Computed values

| Crystal | Symmetry | Case | Method | Result |
|---|---|---|---|---|
| Br2Pd | #136 | - | PBEsol+DMFT | highest long-lived on-site d-electron moment in the paramagnetic (PM) phase 0.140 Bohr magnetons; largest instantaneous d-shell magnetic moment 0.965 Bohr magnetons |
| SnTi2 | #194 | Nb atom occupying a Ti lattice site (Nb_Ti) (14-fold site), site fraction 1/24 | r2SCAN | near-Fermi-level density of states (DOS, window half-width ≈ 0.4 eV) 0.801 states/eV per atom |
| As5GaIn5P | #8 | - | r2SCAN | heat of formation -0.39 eV/atom |
| Al2B3GaN6 | #6 | - | r²SCANh | theoretical largest spacing between adjacent energy levels near the Fermi level 4.279 eV; theoretical HOMO-LUMO energy gap ΔEHL 4.279 eV |